Calculations on tetragonal La₂Rh₄SnSb₃ (No. 115) with r²SCAN yield a mean Bader basin volume (La) of 22.4 Å³, a mean Bader basin volume (Rh) of 21.2 Å³, a mean Bader basin volume (Sn) of 20.0 Å³ and a mean Bader basin volume (Sb) of 22.5 Å³.